Calculated properties

Q: What does DFT-r2SCAN give for the ZrRuB(210) surface (No. 51)?
A: The work function is 3.5 eV.

Task: estimate the DFT-r2SCAN result for Li4Mg24Zn8Hf3O40 (P1).
Answer: volume 10 Å³/atom

In experiments on MgSiP2 (chalcopyrite, I-42d), the band gap is 2.03 eV.
Q: What does DFT-r2SCAN give for MgSiP₂ (No. 26)?
A: The calculated least direct gap is 1.15 eV.

Task: estimate the HSEsol result for Be4BO4N (R3m).
Answer: calculated band gap 8.3 eV